Task: estimate the r²SCAN result for a pair made of a vacancy on the Al sublattice and C at an interstitial site in rhombohedral Al₅Mo (R-3c) (vacancy on the 18e Al site, in a hole beside the vacant site).
Answer: defect relaxation volume (192-site supercell) 3.5 Å³, minimum interatomic distance between the defect atom and Al 1.96 angstrom and d(C–vac) 2.03 angstrom

Q: What does PBEsol on HSE06 geometries give for a pair made of Al-site Zn and O-site F in alpha-aluminium oxide (R-3c) (charge +1, spin 1/2, about C1 symmetry, nucleus: Al with 6 O at 1.83 to 1.99 Å, 1.91 Å from the atom with the most spin)?
A: The quadrupole coupling constant C_Q(²⁷Al) is -2.35 MHz and the site spin magnetisation (Voronoi-cell integration) is -0.004 electrons.

Q: What does transition-state theory on r2SCAN+rVV10 give for Al/m-HfO₂(-111) (single adatom, clean surface) (remark: this method missed its lab check on barriers)?
A: The single-path hopping rate in the second most favourable direction at 25 °C is 6.8e-07 s⁻¹, the single-path hopping rate in the second most favourable direction at 100 °C is 0.0050 s⁻¹, the single-path hopping rate in the second most favourable direction at 250 °C is 130 s⁻¹ and the single-path hopping rate in the second most favourable direction at 400 °C is 35000 s⁻¹.

Q: What does r2SCAN+rVV10 with HSE06 band edges give for Au at an interstitial site in cristobalite-like germanium diselenide (I-42d) (in the growth that favours it most, with chemical potentials relative to the elements of 0 eV for Au) (remark: a lower state may be missing; not checked against measurements)?
A: The E_f(q = +1, E_F = E_VBM) is -0.38 eV and the energy of defect formation with the Fermi level at the gap centre is 0.81 eV.

Q: What does PBEsol ΔSCF on r2SCAN+rVV10 geometries give for a Mo atom (bonded to 6 C, and to Pd of the surface) of intact adsorbed Mo(CO)6 on clean (111) surface of palladium (coverage 0.95 per nm²) (remark: not checked against measurements; at best metastable, as a reacted form is lower; less sure for a transition metal in a compound)?
A: The vacuum-referenced Mo 3d5/2 binding-energy shift from Mo bonded to 6 C in gas-phase molybdenum hexacarbonyl (using the adsorbate-free surface's work function) is -1.61 eV.

Task: estimate the HSE06 ΔSCF on r2SCAN geometries result for a Zn atom (with a share of the trapped electrons; neighbours O at 2.00, 2.02 and 2.09 Å; nearest metal In at 2.70 Å; 4.98 Å from the defect) at interstitial H (charge -1; as a hydroxyl; nearest metals Zn at 2.5 Å, Zn at 2.5 Å, In at 2.7 Å, Ga at 2.7 Å and Zn at 3.2 Å) in amorphous indium gallium zinc oxide with an atomic ratio of In:Ga:Zn = 2:1:3 (remark: not checked against measurements; a learned potential made the glass; it may ionize in a larger cell; metals trap two of the electrons, and in HSE06 such forms are almost never as stable as charge +1; without the cell's charged background, about 0.2 eV higher per unit of positive charge).
Answer: Zn 2p core-level binding energy shift relative to the Zn average in the defect-free film -0.44 eV

Task: estimate the PBEsol result for Eu-substituted m-phase ZrO₂ (P21/c) with a Eu cation fraction of 12.5% and a compensating O-vacancy fraction of 3.12% (stress-free, one quasi-random Zr28Eu4O62 cell) (remark: not checked against measurements).
Answer: mean optical dielectric constant 5.15

Q: What does RPBE on rescaled r2SCAN geometries give for a free-standing 0.48 nm diameter [110] nanowire of Mo2N (I41/amd) (9 atoms per repeat, as Mo6N3) (remark: not checked against measurements; partly reconstructed from the ideal cut)?
A: The formation energy per atom relative to the parent bulk crystal at 0 K is 1.271 eV/atom and the excess energy normalized by the nominal surface area at 0 K is 2.00 J/m2.

Q: What does HSE06 give for an O dangling bond (backed by one Ge) with added H near the interface of GeO2 on Ge(111) (5.3 Å into the amorphous GeO2 from interface 2) (remark: one site in one model)?
A: The spin-only total magnetic moment of the supercell, charge state 0 is 0.00 μ_B.

Task: estimate the HSE06 on r2SCAN+rVV10 geometries result for polar orthorhombic (Pca21) Hf0.5Zr0.5O2 ((011) film at -3% biaxial strain, one quasi-random Hf16Zr16O64 cell, uniform polarization reversal with the polar and spacer layers swapping roles).
Answer: calculated VBM–CBM gap (at the transition state) 5.8 eV

Q: What does DD-RSH-CAM give for Ta-site Er in anosovite-type tantalum(V) nitride (on the 4c site with 6 N neighbours at a mean 2.08 Å) (remark: this charge state isn't settled)?
A: The nearest-neighbour Er–N distance, charge state +4 is 2.22 angstrom, the displacement of Er from the lattice site in charge state +4 is 2.36 angstrom, the nearest-neighbour Er–N distance, charge state +3 is 2.19 angstrom, the displacement of Er from the lattice site in charge state +3 is 0.18 angstrom, the nearest-neighbour Er–N distance, charge state +2 is 2.28 angstrom and the displacement of Er from the lattice site in charge state +2 is 0.26 angstrom.

Q: What does LAK on r2SCAN geometries give for an O atom (bonded to 3 Ga; 3.87 Å from the defect) at an O vacancy (charge +2; the missing O was bonded to 3 Ga; nearest metals Ga at 2.1 Å, Ga at 2.2 Å, Ga at 3.0 Å, Ga at 3.1 Å and Ga at 3.3 Å) in amorphous Ga2O3 (remark: such values missed their lab check; a learned potential made the glass)?
A: The ¹⁷O quadrupole coupling constant (C_Q) is 5.37 MHz.

Task: estimate the r2SCAN on HSE06 geometries result for B on Ga's site next to Fe on Ga's site in wurtzite GaN (P63mc) (charge 0, spin 5/2, about C1 symmetry, nucleus: B with 4 N at 1.65 to 1.68 Å, part of the defect, 3.12 Å from the atom with the most spin) (remark: in a test radical the isotropic part was over 25% off the all-electron value).
Answer: ¹¹B isotropic HFCC 1.16 MHz and b(¹¹B) (A∥ = a + 2b) 0.83 MHz

Q: What does DD-RSH-CAM give for interstitial Pt in HfZrO4 (Cmmm) (remark: a lower state may be missing; spin-orbit coupling matters here, and is left out; less sure for a partly filled d or f shell; the carriers may be the host's own; a charge may not be stable; this method missed its lab check)?
A: The (2−/4−) level relative to the valence band maximum is 5.78 eV and the (2−/4−) level's depth below the conduction band minimum is 0.74 eV.

Task: estimate the r²SCAN result for a pair made of a vacancy on the N sublattice and Al-site Si in aluminum nitride (AlN) (net spin 1 μB at charge -1 and 0 μB at charge -2, in a metastable form at charge -1) (remark: one charge is never the lowest (negative U); such values missed their lab check).
Answer: photoluminescence linewidth at 0 K for recombination of a valence-band hole with the defect in charge state -2 0.49 eV

Q: What does r2SCAN+rVV10 give for the etch step (*Ge)(*GeH)2Ge• + C2F6(g) → (*Ge)(*GeH)2GeF + CF3(CF2)(g) (the dangling bond taking F from C2F6) on H-covered Ge(110) with one adatom bound to each topmost Ge (1.36 nm² cell)?
A: The change Δp in the outward component of the cell's electric dipole moment from the starting surface to the activated complex is -0.04 e Å, the Hirshfeld charge on the reacting Ge atom at the transition state is 0.10 e, the Hirshfeld charge on the reacting F atom at the transition state is -0.19 e, the Hirshfeld charge on the reacting C atom at the transition state is 0.21 e and the shift in the out-of-plane dipole per cell relative to the pre-step surface (positive toward vacuum, after reaction and loss of any volatile product) is -0.14 e Å.